First-principles data

Within r²SCAN, RuMnO4 [Pmmm] (-3% biaxial strain in the (001) plane) is found to have a net magnetization of 0.0 μB per atom. PtHgPb4 [I422] was studied in GGA-PBE, where its calculated E_gap equals 0.0 eV. Cu₃O₂Se [P6̄m2] was studied in PET-MAD-S 1.6 (machine-learned potential), where its volume per atom equals 14 Å³/atom. TiSi [P6₃/mmc] was studied in GGA-PBE (remark: doubtful: it includes the strain energy of another functional's geometry), where its structural energy difference relative to the Cmmm form equals 455.5 meV atom⁻¹. AlB3N4 [Imm2] was studied in DFT-LDA (remark: doubtful: it includes the strain energy of another functional's geometry), where its formation enthalpy equals -1.1 eV/atom. Within r²SCAN, Sn₂Ge₅Si₅ [P1] (remark: doubtful: the gap is so narrow that the bands may be inverted) is found to have a directionally averaged hole effective mass (harmonic mean) of 0.113 m_0. Within SevenNet-0 (machine-learned potential), PdNi₃Ag₂Sn₂ [Pm] ((010) biaxial strain, ε∥ = +1.5%, ε⊥ = 0) is found to have an energy difference ΔE with respect to the unstrained lattice of 5.003 meV atom⁻¹ and an average of the two in-plane principal stresses (tension taken as positive) of 3.243 GPa. Within GGA-PBE, Fe₃Ni₃AlSb [Amm2] ((001) biaxial strain, ε = -0.75%) is found to have a calculated E_gap of 0.0 eV.